Computed values

CaScAs [P4/nmm] | r²SCAN (remark: With all its spins parallel, the crystal lies 9.7 meV per spin above this order in r2SCAN, which is far more than in the model. So its spins don't follow the model, and none of these values can be relied on) | asymptotic Curie temperature: 113 K
orthorhombic EuSn [#63] | r2SCAN+U | asymptotic Curie temperature: 23 K